r²SCAN + spin-orbit coupling gives Rh2Ni5Cr2 [C2/m] a Cr orbital moment for magnetization along [1 −1 1] of 0.016 μB, a Rh orbital moment for magnetization along [1 −1 1] of -0.004 μB, an orbital moment μ_L of Cr for spins parallel to [0.10 1 0.26] of 0.007 μB and an orbital moment μ_L of Rh for spins parallel to [0.10 1 0.26] of -0.001 μB.
r²SCAN predicts that HgRbF5 [C2/m] has an EFG V_zz (Hg) of -35.7 ×10²¹ V/m² and an EFG asymmetry parameter η at the Hg site of 0.03.